Computed values

Within evGW0@r²SCAN, Ba2Nb2O7 (C2/m) (-3% uniaxial strain along [010]) is found to have a computed E_gap of 5.9 eV.